At the r²SCAN level, CmCO in C2/m shows a hole effective mass at 12° from [10−1] of 2.0 m₀, a hole mass along the b-axis of 4.7 m₀ and a hole effective mass at 10° from [101] of 16 m₀.
According to r²SCAN+rVV10, Y3InTe6 in Cmc21 has a hole effective mass along a of 0.19 m₀, an effective mass of holes in the c direction of 0.87 m₀ and a hole mass along the b-axis of 17 m₀.
According to r²SCAN+rVV10, C12H4Br4O2 in #14 has a hole effective mass along a of 1.7 m₀, a hole mass along the b-axis of 2.3 m₀ and an effective mass of holes along c* of 14 m₀.
At the r²SCAN level, Cs3PmSb2O6 in P-3m1 shows an in-plane (ab) hole effective mass of 1.1 m₀ and an effective mass of holes in the c direction of 1.8 m₀.
At the r²SCAN level, BaAl(BO3)F2 in #176 shows an in-plane (ab) hole effective mass of 3.9 m₀ and an effective mass of holes in the c direction of 25 m₀.
According to r²SCAN+U, TlFeTeO6 in #163 has an in-plane (ab) hole effective mass of 5.7 m₀ and an effective mass of holes in the c direction of 12 m₀.
At the r²SCAN+rVV10 level, K2LiScCl6 in P21/c shows an effective mass of holes along c* of 2.1 m₀, a hole effective mass along a of 3.9 m₀ and a hole mass along the b-axis of 4.2 m₀.
According to r²SCAN, KAu(SO4)2 in #15 has a hole effective mass mh* at 3° from [001] of 2.2 m₀, a mh at 3° to the (100) plane normal of 10 m₀ and a hole mass along the b-axis of 35 m₀.
At the r²SCAN+U+rVV10 level, K3AgCo2Cl8 in #164 shows an in-plane (ab) hole effective mass of 2.0 m₀.
According to r²SCAN+rVV10, C10H12O3 in #4 has a hole mass along the b-axis of 4.5 m₀ and a hole effective mass at 20° from [10−1] of 34 m₀.
At the r²SCAN+U level, FeF2 in #60 shows an effective mass of holes in the c direction of 14 m₀ and a hole effective mass along a of 26 m₀.
At the r²SCAN+rVV10 level, Ba2YScTe5 in Cmc21 shows a hole mass along the b-axis of 0.23 m₀, an effective mass of holes in the c direction of 0.88 m₀ and a hole effective mass along a of 0.94 m₀.